Calculated properties

InAuPdGe (P3m1)
functional: SevenNet-0 (machine-learned potential)
remark: doubtful: it relaxed to a cell whose proportions differ from the given one's by over 8%
G_VRH: 9.85 GPa
E_Hill: 28.53 GPa
stiffness matrix element C11: 94.31 GPa
stiffness matrix element C12: 85.17 GPa
stiffness matrix element C13: 82.84 GPa
stiffness matrix element C33: 140.7 GPa

Li2CN2 (I4/mmm), +2% uniaxial strain along [001]
functional: PBEsol
hole effective mass (harmonic mean over directions): 1.113 m₀
G_VRH: 17.94 GPa
E_Hill: 48.09 GPa
stiffness matrix element C11: 62.00 GPa
stiffness matrix element C12: 30.38 GPa

hcp titanium, -1.2% biaxial strain in the (0001) plane
functional: PET-OMAD-S (machine-learned potential)
remark: without LO-TO splitting
highest-frequency Γ mode without LO–TO splitting: 217 1/cm

rock-salt YS (Fm-3m)
functional: r²SCAN
remark: without LO-TO splitting
highest-frequency Γ mode without LO–TO splitting: 291 1/cm